Simulation summary

When H₂O on α-cristobalite SiO₂(101) with 4.9 OCH₃/nm² (not dissociated, surface concentration 0.61E14 cm-2) is calculated with rev-vdW-DF2//r2SCAN+rVV10 (remark: not checked against measurements; at best metastable, as a reacted form is lower in r2SCAN+rVV10), the adsorption energy E_ads (negative = exothermic) is -0.38 eV.
We ran r2SCAN+rVV10 on adsorbed MoCl₅ on Si(111):CH₃ with every surface Si site bearing one CH₃ (not dissociated, surface concentration 0.87E14 cm-2) (remark: not checked against measurements; the gap nearly closes, so it's sensitive to the cell and method) and found that its adsorption energy E_ads (negative = exothermic) is -0.87 eV.
We ran RPBE-D3//r2SCAN+rVV10 on adsorbed NO on amorphous HfO₂ at an OH coverage of 6.7 groups per nm² (not dissociated, surface concentration 0.84E14 cm-2) (remark: not checked against measurements; one small patch, and a learned potential made the glass) and found that its adsorption energy E_ads (negative = exothermic) is -0.28 eV.
We ran rev-vdW-DF2//r2SCAN+rVV10 on 2-dimethylaminoethanol adsorbed on hydroxylated α-Al2O3(0001), with 15.3 bridging OH per nm² (not dissociated, surface concentration 0.73E14 cm-2) (remark: not checked against measurements) and found that its adsorption energy E_ads (negative = exothermic) is -0.97 eV.
We ran optB88-vdW//rev-vdW-DF2 on SiO(ads) on Mo(321) (remark: the same calculation in rev-vdW-DF2 missed its lab check) and found that its E_ads (negative if bound) is -4.32 eV and its E_f [H₂O(g)/SiH₄(g)/H₂(g) reference] is -3.09 eV.